Calculated properties

With GW (G₀W₀@PBE), we obtain for β-Y2Si2O7 (+1.5% axial strain in the [010] direction) a calculated minimum direct band gap of 6.798 eV.

With DFT-r2SCAN, we obtain for MoCr2Sn6 [C222] (remark: not the ground state; doubtful) a calculated band-gap energy of 0.00 eV.

With DFT-PBEsol, we obtain for C5SnN8 [I-4] a length of lattice vector a of 6.629 angstrom, a c-axis lattice parameter of 5.564 angstrom, a mass density of 3.950 g/cm3, a mean nearest-neighbour (NN) spacing of 1.389 angstrom, a smallest first-neighbour distance of tin of 2.061 angstrom and a first-shell Sn bond distance (max.) of 2.061 angstrom.

With DFT-r2SCAN, we obtain for Y2HfGeO7 [Cm] (under an applied pressure of 2.5 GPa) a mean atomic volume of 12.2 Å³/atom.

With SevenNet-l3i5 (machine-learned potential), we obtain for Mg2Ti3O8 [P63mc] an E_form of -2.94 eV per atom.

Calculations on cubic Mg2Sn with PW91 yield an E_form of -0.22 eV per atom. In experiments on it, the formation enthalpy is -76.57 kJ/mol.

With DFT-PBEsol, we obtain for NiCu3 [C2/m] (+1.5% biaxial strain in the (001) plane) a first-shell Cu bond distance (max.) of 2.549 angstrom and a lattice strain perpendicular to the (001) planes of -1.823 %.

Calculations on BeZnO2 [P3m1] with GW (G₀W₀@PBE) yield a calculated minimum direct band gap of 4.051 eV.

Calculations on ordered Ga0.5Al0.5 [P-3m1] with revPBE yield a density of electronic states g(E) within roughly 0.2 eV on either side of the Fermi level of 0.398 states/eV per atom.

Calculations on Nb5P6 [P63/mcm] with PET-OMat-S (machine-learned potential) yield a G_VRH of 54.50 GPa, a Young's modulus (Voigt–Reuss–Hill average) of 141.3 GPa, a C11 of 173.2 GPa, a C12 of 79.29 GPa, a C13 of 92.34 GPa and a C33 of 168.6 GPa.

With DFT-HSE06, we obtain for ordered Sn0.5Ge0.5O2 [Cmmm] (-3% (010) biaxial strain) a calculated band-gap energy of 3.21 eV.

With DFT-PBEsol, we obtain for BScN2 [P-4m2] (remark: without LO-TO splitting) a highest phonon wavenumber at q = 0 (without LO–TO splitting) of 785 cm^-1.

Calculations on ordered ScGa0.5Al0.5S3 [R3] (+2% [0001] uniaxial strain, lateral dimensions fixed) with B3LYP yield a calculated minimum direct band gap of 3.149 eV.

Calculations on Rb2GeSe3 [C2/m] (-2.4% [001] uniaxial strain, lateral dimensions fixed) with DFT-PBEsol yield an electron effective mass m* of 0.99 m_e.

With DFT (LDA), we obtain for GeSb2S4 [I-4m2] an E_form of -0.32 eV per atom.

Calculations on BaPbO2S [P4/mmm] with DFT-PBE yield a mean atomic volume of 20.5 Å³/atom.

With PET-OMat-S (machine-learned potential), we obtain for SmBCO (Ba2SmCu3O7) (-2% (001) biaxial strain) a strain energy of 9.723 meV atom⁻¹ and an average of the two in-plane principal stresses (tension taken as positive) of -5.772 GPa.

Calculations on Fe2Co2Ni [I4mm] with EAM (force field) yield a mean atomic volume of 11.3 Å³/atom.

With DFT-r2SCAN, we obtain for a two-dimensional (2D) nanosheet of Sc2Se2Te (biaxial in-plane strain ε = +2.4%) a calculated minimum direct band gap of 1.823 eV.

With DFT-PBEsol, we obtain for BaMn2As2 [I4/mmm] (+1% equibiaxial strain in (001), other strain components zero) a magnetic moment of 0.00 μB per atom.

With MACE-MPA-0 (machine-learned potential), we obtain for PbZnSe2 [R-3m] a C44 of 22.56 GPa.

With DFT-PBEsol, we obtain for ordered MgSe0.25Te0.75 [Pm] a mass density of 3.694 g/cm3, a mean nearest-neighbour (NN) spacing of 2.682 angstrom, a length of lattice vector a of 7.246 angstrom, a b of 4.472 angstrom, a c-axis lattice parameter of 7.756 angstrom and a conventional unit cell angle β of 90.04 degrees.

Calculations on Au2SrSnO4 [P-3m1] with MACE-MPA-0 (machine-learned potential) (remark: without LO-TO splitting) yield a highest phonon wavenumber at q = 0 (without LO–TO splitting) of 612 cm^-1.

Calculations on HfZrN [Cmmm] with DFT-r2SCAN yield a length of lattice vector a of 7.527 angstrom, a b of 7.666 angstrom, a c-axis lattice parameter of 3.276 angstrom, a mass density of 9.970 g/cm3, a mean nearest-neighbour (NN) spacing of 2.243 angstrom and a smallest first-neighbour distance of nitrogen of 2.228 angstrom.